{"formula": "PbSr₂Ge₂", "sg": "Cmmm, orthorhombic", "xc": "r²SCAN", "states at Fermi level with spin-orbit coupling [per eV per atom]": 0.32}
{"formula": "In₃AuPt₁₂", "sg": "P4/mmm, tetragonal", "xc": "r²SCAN", "states at Fermi level with spin-orbit coupling [per eV per atom]": 0.81}
{"formula": "PbPdNa₂", "sg": "C2/m, monoclinic", "xc": "r²SCAN", "states at Fermi level with spin-orbit coupling [per eV per atom]": 0.44}
{"formula": "CoIr2", "sg": "Cm", "xc": "r²SCAN", "states at Fermi level with spin-orbit coupling [per eV per atom]": 0.85, "cohesive energy with spin-orbit coupling [eV/atom]": 5.79}
{"formula": "Mn₂₃Th₆", "sg": "Fm3̄m, cubic", "xc": "r²SCAN", "states at Fermi level with spin-orbit coupling [per eV per atom]": 0.57}
{"formula": "InAu₄Sc₃", "sg": "P4/mmm, tetragonal", "xc": "r²SCAN", "states at Fermi level with spin-orbit coupling [per eV per atom]": 0.50}
{"formula": "W3Co20B6", "sg": "Fm-3m", "xc": "r²SCAN", "states at Fermi level with spin-orbit coupling [per eV per atom]": 0.78, "cohesive energy with spin-orbit coupling [eV/atom]": 5.37}
{"formula": "Bi₂In₈Rh", "sg": "Cm, monoclinic", "xc": "r²SCAN", "states at Fermi level with spin-orbit coupling [per eV per atom]": 0.45}
{"formula": "Pa₄Ce₆O₁₉", "sg": "Cm, monoclinic", "xc": "r²SCAN", "states at Fermi level with spin-orbit coupling [per eV per atom]": 0.70}
{"formula": "In₆PtCa₂", "sg": "P3̄m1, trigonal", "xc": "r²SCAN", "states at Fermi level with spin-orbit coupling [per eV per atom]": 0.43}
{"formula": "SnZr₂Th", "sg": "Cmcm, orthorhombic", "xc": "r²SCAN", "states at Fermi level with spin-orbit coupling [per eV per atom]": 0.68}
{"formula": "TlPd₄Sb₂As", "sg": "Imm2, orthorhombic", "xc": "r²SCAN", "states at Fermi level with spin-orbit coupling [per eV per atom]": 0.39}
{"formula": "PdLa₂Te", "sg": "Cmcm, orthorhombic", "xc": "r²SCAN+rVV10", "states at Fermi level with spin-orbit coupling [per eV per atom]": 0.67}
{"formula": "SnRaNa₂", "sg": "Pmmn, orthorhombic", "xc": "r²SCAN", "states at Fermi level with spin-orbit coupling [per eV per atom]": 0.03}
{"formula": "SnAl₂AgBa", "sg": "I4mm, tetragonal", "xc": "r²SCAN", "states at Fermi level with spin-orbit coupling [per eV per atom]": 0.29}
{"formula": "BiSn₂In", "sg": "Pmmn, orthorhombic", "xc": "r²SCAN+rVV10", "states at Fermi level with spin-orbit coupling [per eV per atom]": 0.45}